Simulation summary

LDA (VWN) gives anti-NiAs-type NbN a DOS near E_F (about ±0.2 eV) of 0.201 states/eV per atom and an average Fermi velocity of 4.783 10⁵ m/s.
PBE predicts that SnGe (Pmma) (+1.6% uniaxial strain along [100], other dimensions held) (remark: doubtful) has a DOS near E_F (about ±0.2 eV) of 0.099 states/eV per atom.